{"formula": "Zr on a Hf site at the (100) twin boundary of monoclinic HfO2", "case": "substituting for Hf 1.1 Å from the boundary plane, charge 0, one solute atom per 1.10 nm²", "xc": "r2SCAN meta-GGA", "remark": "not checked against measurements", "solute segregation energy, referenced to a substitutional site in bulk HfO2 (negative values favour segregation) [eV]": 0.00}
{"formula": "bare (010)-oriented β-Ga2O3 surface", "case": "surface Ga atom (bonded to 3 O, and to N of the adsorbate; 0.1 Å above the adsorbate-free surface's top heavy atom) beside reacted SiH(NMe2)3 (split into C4H12N2Si (on Ga and O), H (on Ga) and C2H6N (on Ga)), coverage 0.73 per nm²", "xc": "HSE06 ΔSCF on r2SCAN+rVV10 geometries", "remark": "its lab check passed, but had no case like this; the surface is metastable, as it has a lower form; other products may be lower", "Ga 2p3/2 CLS relative to the substrate component [eV]": -0.43}
{"formula": "amorphous In-Ga oxide (In:Ga = 3:1)", "case": "O atom (neighbours In at 2.07 Å (which has 4 O), Ga at 2.11 Å (6 O), In at 2.17 Å (6 O), In at 2.21 Å (5 O)), defect-free, quenched sample 7, 1 eV broadening, energy scale calibrated to ZnO's measured peak", "xc": "r2SCAN with half a core hole", "remark": "such values missed their lab check; a learned potential made the glass", "leading-edge position of the O K-edge XAS at σ_abs = 0.25 Mb [eV]": 531.72, "centre of gravity of the oxygen K-edge X-ray absorption spectrum over 528–548 eV [eV]": 538.52, "location of the 1st of 3 maxima in the O K-edge absorption cross-section [eV]": 533.6, "O K-edge photoabsorption peak location (no. 2 of 3) [eV]": 536.2, "energy of the 3rd of 3 peaks in the O K-edge XAS spectrum [eV]": 539.1}
{"formula": "the gas-phase silylation Co(CH2CHCH2)(CO)3 + Si2Cl6 → Co(SiCl3)(CO)3 + SiCl3CH2CHCH2", "xc": "ωB97M-V//ωB97X-D3(BJ)", "remark": "not checked against measurements; an atom bridges the metal and another atom in the product", "ΔH of reaction at 298 K [kJ/mol]": -11.1, "molar Gibbs energy change on reaction at 100 °C and a pressure of 1 bar [kJ/mol]": -21.9, "molar Gibbs energy change on reaction at 200 °C and a pressure of 1 bar [kJ/mol]": -24.9, "molar Gibbs energy change on reaction at 300 °C and a pressure of 1 bar [kJ/mol]": -27.8, "molar Gibbs energy change on reaction at 400 °C and a pressure of 1 bar [kJ/mol]": -30.7}
{"formula": "ordinary In–O bond near the interface between the Al2O3 film and the cation-terminated In0.5Ga0.5As(001) surface", "case": "0.5 Å into the amorphous Al2O3 from interface 1, the upper cation-terminated (001) face of In0.5Ga0.5As against Al2O3, total charge 0, reaction: In-O + H2O → In-OH + H-O", "xc": "HISS", "remark": "one path at one site in one model; not checked against measurements", "activation energy of the forward reaction [eV]": 0.47}
{"formula": "MgZn3Se4", "sg": "P-43m", "case": "vanadium (V, which isn't a vacancy) on Mg's site, an ordered alloy, with the pure elements as reservoirs", "xc": "r2SCAN with HSE06 band edges", "remark": "not checked against measurements", "E_form (EF at midgap) [eV]": 1.54, "stable charge state q at midgap EF [e]": 1}
{"formula": "reaction Ir(MeCp)(cod)* → Ir(MeCp)* + cod* on Ir(100)", "case": "cod: 1,5-cyclooctadiene", "xc": "rev-vdW-DF2", "remark": "this method missed its lab check; the path may rise further; only an estimate, as no saddle converged", "forward activation barrier from the adsorbed reactant [eV]": 1.61, "transition-state energy referenced to the vapour-phase reactant [eV]": -0.09}
{"formula": "AlGa3P4", "sg": "P-43m", "case": "potassium replacing gallium (KGa), an ordered alloy", "xc": "HSE06 hybrid DFT", "remark": "a further charge may be stable", "maximum stable charge state [e]": 1, "lowest stable charge state [e]": -2}
{"formula": "otherwise H-saturated Ge(001)(2×1)", "case": "reaction Ga(C2H5)2* → GaH(C2H5)* + C2H4(g) (β-hydride elimination; the group's β H atom goes to the Ga atom that bore the alkyl) at the two atoms of one dimer (Ge-Ga(C2H5)2 and Ge-H), 2.56 nm² cell", "xc": "r2SCAN+rVV10", "ZPE contribution to the activation energy [eV]": -0.12, "difference in zero-point energy between the separated products and the reactant state (products minus reactant) [eV]": -0.20}
{"formula": "bare (10-10)-oriented β-Si3N4 surface", "case": "Cl atom (bonded to Si of the surface) of reacted BCl3 (split into BCl2 (on N) and Cl (on Si)), coverage 0.76 per nm²", "xc": "r2SCAN ΔSCF on r2SCAN+rVV10 geometries", "remark": "not checked against measurements; other products may be lower", "Cl 2p3/2 binding energy minus that of Cl bonded to B in gaseous BCl3 [eV]": -1.59, "initial-state contribution to the chlorine 2p3/2 chemical shift from chlorine bonded to boron in BCl3 vapour [eV]": -0.29, "final-state component ΔE_final of the Cl 2p3/2 shift from Cl bonded to B in BCl3 gas [eV]": -1.30}
{"formula": "gas-phase abstraction Mo((CH3)3CN)2Cl2 + H → Mo(CH3C(CH2)(CH3)N)((CH3)3CN)Cl2 + H2", "xc": "ωB97M-V//ωB97X-D3(BJ)", "remark": "this method missed its lab check on activation energies", "activation enthalpy at 298 K relative to the separated reactants on the doublet surface [kJ/mol]": 42.0}
{"formula": "interstitial Ni in amorphous GeS2", "case": "charge 0, mean over cells' lowest sites", "xc": "r2SCAN meta-GGA", "remark": "a learned potential made the glass; the guest binds to a flaw of the glass in some cells", "net Bader charge of Ni [e]": 0.59, "total spin moment of the cell [μ_B]": 1}
{"formula": "MgO", "case": "gallium-titanium pair (GaMg–TiMg), charge 0, spin 1/2, about C2v symmetry, nucleus: O with 1 Ga at 2.08 Å and 5 Mg at 2.12 to 2.15 Å, 4.35 Å from the atom with the most spin, mean of 2 alike", "xc": "HSE06 hybrid DFT", "remark": "this charge is never the stable one", "Np↑ − Np↓ in the atom's PAW sphere [electrons]": -0.009}
{"formula": "Mg-doped GaP (F-43m, 6.25% of Ga sites substituted, 1.5×10²¹ cm⁻³)", "case": "periodic array of neutral dopants, at the undoped r2SCAN lattice", "xc": "r2SCAN meta-GGA", "remark": "not checked against measurements", "mean linear strain ε_lin if the fixed-cell constraint were released [%]": 0.355, "solute lattice expansion coefficient (linear strain per solute number density) [Å³]": 2.30, "theoretical bandgap shift caused solely by the dopants' lattice strain [eV]": 0.018}
{"formula": "rhombohedral InGaZnO4 (R3m) with Mn substituting for 11.1% of the In (1.4×10²¹ dopants per cm³)", "case": "crystal with Ga and Zn in separate layers, periodic array of neutral dopants, at the undoped r2SCAN lattice, no spin-orbit coupling", "xc": "LAK on r2SCAN geometries", "remark": "not checked against measurements; one dopant per cell can't show mixed charge states", "number of free carriers each dopant contributes to the host bands": 0.00}
{"formula": "amorphous In-Zn oxide (In:Zn = 1:3)", "case": "O atom (bonded to 3 In and 1 Zn; 3.50 Å from the defect) at an O vacancy with one H 2.4 Å away (charge -1; as H on metal; the missing O was bonded to 1 In and 3 Zn; the metals nearest to the vacant site are In at 1.7 Å, Zn at 1.8 Å, Zn at 2.0 Å, Zn at 2.3 Å and In at 3.3 Å)", "xc": "HSE06 on r2SCAN geometries", "remark": "such values missed their lab check; a learned potential made the glass; it may ionize in a larger cell; metals trap two of the electrons, and in HSE06 such forms are almost never as stable as charge +1", "C_Q (e²qQ/h) of ¹⁷O [MHz]": 4.16}
{"formula": "Σ5 (001) twist grain boundary in CsCl-type IrAl", "xc": "PBEsol + SOC + Landauer transport", "remark": "the same calculation in r2SCAN missed its lab check on pure metals' clean boundaries; a lower structure may exist", "specific resistance (resistance × area) [fΩ m²]": 9.81, "1 − T̄ (T̄ = mean electron transmission probability) [%]": 75.9, "conductance per area from the Landauer formula [×10¹⁵ S/m²]": 0.07741}
{"formula": "Si3Ti5", "sg": "P63/mcm", "case": "interstitial rhodium atom (Rh_i)", "xc": "r2SCAN meta-GGA", "atomic magnetic moment of rhodium [μ_B]": 0, "V_rel [Å³]": 16.2, "shortest rhodium-titanium distance [Å]": 2.24, "shortest rhodium-silicon distance [Å]": 2.90}
{"formula": "gaseous SiCl4(PMe3)", "case": "name: tetrachloro(trimethylphosphine)silicon", "xc": "G0W0@ωB97X-D3(BJ)//ωB97X-D3(BJ)", "EB of occupied level 7 (numbered from the HOMO, degenerate levels grouped) [eV]": 14.2, "EB of occupied level 8 (numbered from the HOMO, degenerate levels grouped) [eV]": 14.7, "EB of occupied level 9 (numbered from the HOMO, degenerate levels grouped) [eV]": 15.2, "EB of occupied level 10 (numbered from the HOMO, degenerate levels grouped) [eV]": 15.9, "EB of occupied level 11 (numbered from the HOMO, degenerate levels grouped) [eV]": 16.2, "EB of occupied level 12 (numbered from the HOMO, degenerate levels grouped) [eV]": 17.1}
{"formula": "h-BN", "sg": "P63/mmc", "case": "C on B's site next to a vacancy of N, at the measured lattice, charge +1, spin 1/2, about C2v symmetry, nucleus: B with 2 N at 1.42 to 1.47 Å, 2.66 Å from the atom with the most spin, mean of 2 alike", "xc": "HSE06 hybrid DFT", "remark": "in a test radical the isotropic part was over 25% off the all-electron value", "smallest-magnitude principal value of the ¹¹B hyperfine tensor [MHz]": 101, "principal ¹¹B hyperfine coupling constant with the second-largest absolute value [MHz]": 102, "largest-magnitude principal value of the ¹¹B hyperfine tensor [MHz]": 127, "core polarisation term of the ¹¹B isotropic HFCC [MHz]": -6.92}
{"formula": "Al2Cu", "sg": "I4/mcm", "case": "self-supporting film (orientation (101), thickness 0.75 nm), 12 atomic layers, both faces Al-terminated and cut 0.34 Å above the next Cu layer, with 4.3 O atoms/nm² adsorbed in an ordered layer on the top face, 300 K, current along [010]", "xc": "PBEsol on rescaled r2SCAN geometries", "remark": "not checked against measurements", "ballistic conductance per unit width at E − EF = -0.2 eV [G₀/nm]": 4.85, "ballistic conductance per unit width at E − EF = -0.1 eV [G₀/nm]": 4.39, "ballistic conductance per unit width at E − EF = +0.1 eV [G₀/nm]": 4.57, "ballistic conductance per unit width at E − EF = +0.2 eV [G₀/nm]": 5.24}
{"formula": "Cu", "sg": "Fm-3m", "case": "randomly distributed substitutional S on Cu sites, 2.9 per 100 lattice sites", "xc": "GGA-PBEsol", "d_min(S–S) [Å]": 3.02, "d_min(S–Cu) [Å]": 2.29, "d_min(Cu–Cu) [Å]": 2.46}
{"formula": "clean Mo(110)", "case": "ordered monolayer of the carboxylic acid C12H22O2 (R-COOH → RCOO* + ½ H2, R = undec-10-enyl)", "xc": "r2SCAN+rVV10 on rev-vdW-DF2 geometries", "remark": "this kind of calculation missed its lab check; at one density or more, a carboxylate has bent over, and binds through its carbon too", "packing density with the lowest energy per molecule among 3.58, 4.09 and 4.77 [molecules/nm²]": 3.58}
{"formula": "TiO2 in the rutile structure with Mg on 1 of the Ti sites and 1 O site left vacant in 8 formula units", "case": "lowest arrangement found, (101) film clamped to the lattice of IrO2, space group P1, the ideal rutile cell's axes", "xc": "DFT-LDA", "remark": "not checked against measurements; for one orientation of the dopants; the film keeps a shear from its dopants' order", "cell parameter a [Å]": 4.603, "cell parameter along the b axis [Å]": 4.440, "unit cell parameter c [Å]": 2.964}
{"formula": "SiO2 on Si(001) (model 3)", "case": "Si dangling bond (backed by three Si, a centre of the Pb family) with added O near the interface, 0.9 Å into the Si from interface 1", "xc": "HISS", "remark": "one site in one model; the site was built around H, so may be tight; a lower structure may be missing; the passivant also bonds to other atoms; includes a wider rearrangement of the stack; not checked against measurements", "oxygen binding energy (positive when bound, relative to the free atom) for a charge-conserving reaction at q = +1 [eV]": 7.82, "Eb vs. free O atom (EF = EV of Si, positive if bound) [eV]": 7.82}
{"formula": "otherwise H-covered diamond(111)", "case": "reaction SiH3* → SiH3(g) (desorption of a radical) at a surface C atom, a neighbouring C bears H, 0.88 nm² cell", "xc": "RPBE//r2SCAN+rVV10", "remark": "not checked against measurements", "desorption reaction energy [eV]": 2.32}
{"formula": "SiH2Cl2 adsorbate on Ni/Si-terminated NiSi(111) with a preadsorbed Me-amd density of 1.9 nm⁻²", "case": "1.54 nm² cell, Me-amd: N,N'-dimethylacetamidinate", "xc": "rev-vdW-DF2", "remark": "an adsorbed state may be short-lived; the search may have missed a lower arrangement of the layer", "longest chlorine-silicon bond length in the adsorbate [Å]": 2.08, "intra-adsorbate Si–H bond length [Å]": 1.48}
{"formula": "TS for gas-phase protolytic ligand exchange between MoBr4 and (CH3)3CNH2 forming Mo((CH3)3CNH)Br3 with release of HBr", "case": "triplet path", "xc": "ωB97X-D3(BJ)", "r_Mo–Br (breaking bond) [Å]": 3.35, "MBO(Mo–Br) for the breaking bond": 0.25, "r_H–N (breaking bond) [Å]": 1.51, "MBO(H–N) for the breaking bond": 0.17, "length of the developing molybdenum–nitrogen bond [Å]": 1.97, "Mayer's bond order for the nascent molybdenum-nitrogen bond": 0.91}
{"formula": "pre-reactive complex for the protonolysis reaction Zn(C2H5)(OH) + H2O → Zn(OH)2 + C2H6 in the gas phase", "case": "singlet", "xc": "ωB97X-D3(BJ)", "S_rel (298 K, 1 bar, separated reactants as zero) [J/(mol K)]": -137.0, "Hirshfeld charge of the first reactant fragment [e]": -0.08}
{"formula": "TaN", "sg": "P-6m2", "case": "Pt migration by the vacancy mechanism, on N's site, paired with a vacancy of N", "xc": "RPBE on r2SCAN geometries", "remark": "not checked against measurements; the host rearranges differently round the pair and the lone vacancy", "vacancy–solute binding energy, positive for attraction [eV]": 1.08}
{"formula": "rhombohedral Bi2Te3", "sg": "R-3m", "case": "interstitial Fe", "xc": "DD-RSH-CAM", "remark": "this charge state isn't settled", "shortest Fe–Te separation, defect charge +2 [Å]": 2.87}
{"formula": "hydroxylated monoclinic ZrO2(-111), with 4.5 bridging OH per nm²", "case": "Si atom (bonded to 4 H, and to 2 O of the surface) of intact adsorbed SiH4, coverage 0.75 per nm²", "xc": "r2SCAN ΔSCF on r2SCAN+rVV10 geometries", "remark": "its lab check passed, but had no case like this; a bond of the surface opens", "Si 2p3/2 binding energy (referenced to the vacuum level of the adsorbate-free surface, calibrated to one measured line) [eV]": 105.22}